compound, system, method, remark, ¹⁷O quadrupole coupling C_Q (eQV_zz/h) [MHz]
amorphous InGaZnO4 of low density (4.75 g/cm³), "O atom (bonded to 1 In, 1 Ga and 1 Zn; to 2 In, 1 Ga and 1 Zn without the defect; 2.78 Å from the defect) at an O vacancy holding one H (charge -1; as H on metal; the missing O was bonded to 2 In and 1 Ga; nearest metals Ga at 1.7 Å, In at 1.9 Å, Ga at 3.3 Å, Zn at 3.6 Å and In at 3.7 Å)", LAK on r2SCAN geometries, "such values missed their lab check; a learned potential made the glass; it may ionize in a larger cell; metals trap two of the electrons, and in HSE06 such forms are almost never as stable as charge +1", 3.92